Simulation summary

formula  case  theory  remark  binding energy relative to the free atom (positive = bound) [eV]
Ir/Ge(100)-p(2×2) (single adatom, clean surface with buckled dimers)  incl. any reaction with the surface  rev-vdW-DF2  the same calculation in r2SCAN+rVV10 missed its lab check; it reacts with the surface, and a lower structure may well be missing  6.08
lone In ad-atom on Cu(100)  unreacted with the surface  PBEsol  the same calculation in r2SCAN+rVV10 missed its lab check  3.13
single Ru adatom on bare C54-TiSi2(001)  incl. any reaction with the surface  r2SCAN+rVV10  this method missed its lab check; may include a change of the surface itself; it reacts with the surface, and a lower structure may well be missing; the thin slab distorts; the surface is metastable, as it has a lower form  7.46
single molybdenum adatom supported on monolayer HfS2 in the 1T phase  unreacted with the surface  HSE06+D3(BJ)//r2SCAN+rVV10  the same calculation in r2SCAN+rVV10 missed its lab check  3.31
individual tin atom adsorbed on Si(111) whose outermost atoms are each terminated by one hydrogen atom  unreacted with the surface  HSE06+D3(BJ)//r2SCAN+rVV10  the same calculation in r2SCAN+rVV10 missed its lab check  0.92
Cu (isolated adatom) on HfO2 (monoclinic, bare (-111) face)  unreacted with the surface  rev-vdW-DF2  the same calculation in r2SCAN+rVV10 missed its lab check  1.27
single W atom adsorbed on Ru(0001) with a monolayer of H in the fcc hollow sites  incl. any reaction with the surface  r2SCAN+rVV10  this method missed its lab check; it reacts with the surface, and a lower structure may well be missing  5.21
single Ru adatom on monolayer MoS2  unreacted with the surface  r2SCAN+rVV10  this method missed its lab check  2.84
a single Cu adatom on bare AlN(10-10)  unreacted with the surface  PBEsol  the same calculation in r2SCAN+rVV10 missed its lab check  2.39
a single Al adatom on hydroxylated α-Al2O3(0001), with 15.3 bridging OH per nm²  unreacted with the surface  rev-vdW-DF2  the same calculation in r2SCAN+rVV10 missed its lab check  1.23
a single Ru adatom on bare GaAs(110)  including any reaction with the surface  rev-vdW-DF2  the same calculation in r2SCAN+rVV10 missed its lab check; it reacts with the surface, and a lower structure may well be missing  4.76
single Au adatom on monolayer WS2  unreacted with the surface  r2SCAN+rVV10  this method missed its lab check  0.96